Computed values

[r²SCAN, for the best-conducting or the mean polarisation] trigonal Ba7Al13 intermetallic (space group P-3m1) (remark: above a zero of ε1 at 1.16 eV that is too damped to count): lowest plasmon energy (best-conducting or mean polarization) = 10.82 eV